First-principles data

[PET-OMAD-S (machine-learned potential)] PtPd₈ (I4/mmm, #139) (remark: without LO-TO splitting): highest Γ-point phonon frequency = 201 cm^-1
[DFT-PBEsol] Co2PtAl3 (Cmmm) (remark: without LO-TO splitting): highest Γ-point phonon frequency = 386 cm^-1